{"compound": "TaCo3", "space_group": "R-3m", "method": "DFT-PBEsol", "589 nm reflectivity [%]": 62.58, "refractive index at a wavelength of 589 nm": 5.336, "absorption index k at 589 nm": 4.109, "refractive index at a wavelength of 193 nm": 1.293, "absorption index k at 193 nm": 2.635}
{"compound": "Zr2Ta2NbFe", "space_group": "C2/m", "method": "DFT-PBEsol", "589 nm reflectivity [%]": 66.33, "refractive index at a wavelength of 589 nm": 3.561, "absorption index k at 589 nm": 4.637, "refractive index at a wavelength of 193 nm": 1.315, "absorption index k at 193 nm": 2.608}
{"compound": "AgBr₂CsI", "space_group": "No. 139", "method": "TASK", "589 nm reflectivity [%]": 30.36, "refractive index at a wavelength of 589 nm": 0.629, "absorption index k at 589 nm": 0.979, "refractive index at a wavelength of 193 nm": 1.777, "absorption index k at 193 nm": 0.400}
{"compound": "TiAlO3", "space_group": "Pnma", "method": "DFT-r2SCAN", "589 nm reflectivity [%]": 10.04, "refractive index at a wavelength of 589 nm": 1.922, "absorption index k at 589 nm": 0.086, "refractive index at a wavelength of 193 nm": 2.448, "absorption index k at 193 nm": 1.171}
{"compound": "Au₂GeSrTe₄", "space_group": "No. 23", "method": "DFT-PBEsol", "589 nm reflectivity [%]": 47.04, "refractive index at a wavelength of 589 nm": 3.790, "absorption index k at 589 nm": 2.384, "refractive index at a wavelength of 193 nm": 1.118, "absorption index k at 193 nm": 1.978}
{"compound": "AgAu", "space_group": "No. 51", "method": "DFT-PBEsol", "589 nm reflectivity [%]": 75.26, "absorption index k at 589 nm": 3.166, "absorption index k at 193 nm": 1.218}
{"compound": "Bi₂CoFeO₈", "space_group": "No. 65", "method": "DFT-PBEsol", "589 nm reflectivity [%]": 42.88, "refractive index at a wavelength of 589 nm": 2.508, "refractive index at a wavelength of 193 nm": 1.486, "absorption index k at 193 nm": 1.267}
{"compound": "B₃CTi₄", "space_group": "No. 221", "method": "DFT-r2SCAN", "589 nm reflectivity [%]": 45.77, "refractive index at a wavelength of 589 nm": 2.034, "absorption index k at 589 nm": 2.408, "refractive index at a wavelength of 193 nm": 1.988, "absorption index k at 193 nm": 2.444}
{"compound": "FeMn₂Pd₂Pt", "space_group": "No. 99", "system": "under uniaxial strain of +1.5% in the [110] direction", "method": "DFT-PBEsol", "remark": "not the ground state", "589 nm reflectivity [%]": 54.97, "refractive index at a wavelength of 589 nm": 2.825, "absorption index k at 589 nm": 3.235, "refractive index at a wavelength of 193 nm": 1.041, "absorption index k at 193 nm": 1.748}
{"compound": "rhombohedral silver bismuth selenide", "method": "DFT-PBEsol", "589 nm reflectivity [%]": 68.96, "refractive index at a wavelength of 589 nm": 5.922, "absorption index k at 589 nm": 5.330, "refractive index at a wavelength of 193 nm": 1.127, "absorption index k at 193 nm": 1.426, "onset of the high-absorption region (α ≥ 10/μm) [eV]": 1.247}
{"compound": "Se₅Ti", "space_group": "No. 63", "system": "biaxially strained by +2.4% in the (010) plane", "method": "mBEEF", "589 nm reflectivity [%]": 44.66, "refractive index at a wavelength of 589 nm": 2.486, "refractive index at a wavelength of 193 nm": 1.035, "absorption index k at 193 nm": 1.384}
{"compound": "AsC₃In₅", "space_group": "No. 186", "method": "DFT-r2SCAN", "589 nm reflectivity [%]": 38.25, "refractive index at a wavelength of 589 nm": 3.787, "absorption index k at 589 nm": 1.272, "refractive index at a wavelength of 193 nm": 1.516, "absorption index k at 193 nm": 2.174}
{"compound": "Ba3In2O6", "space_group": "I4/mmm", "system": "-0.8% biaxial strain in the (001) plane", "method": "DFT-PBEsol", "remark": "doubtful", "589 nm reflectivity [%]": 13.32}
{"compound": "Ag₂PdY₃", "space_group": "No. 123", "system": "fixed Y₃PdZn₂ cell", "method": "DFT-PBEsol", "589 nm reflectivity [%]": 51.67, "refractive index at a wavelength of 589 nm": 1.506, "absorption index k at 589 nm": 2.487, "refractive index at a wavelength of 193 nm": 1.472, "absorption index k at 193 nm": 2.105}
{"compound": "Al₆AsN₂P₃", "space_group": "No. 156", "method": "DFT-r2SCAN", "589 nm reflectivity [%]": 24.34, "refractive index at a wavelength of 589 nm": 2.944, "absorption index k at 589 nm": 0.094, "refractive index at a wavelength of 193 nm": 2.035, "absorption index k at 193 nm": 2.613}
{"compound": "MgAl2O4 spinel", "space_group": "Fd-3m", "system": "+0.75% uniaxial strain along [111]", "method": "r2SCAN-L", "589 nm reflectivity [%]": 6.994, "refractive index at a wavelength of 589 nm": 1.719, "absorption index k at 589 nm": 0.000, "refractive index at a wavelength of 193 nm": 1.965, "absorption index k at 193 nm": 0.167, "experiment": "unstrained MgAl2O4 (spinel, Fd-3m): refractive index 1.723 (at 589 nm)"}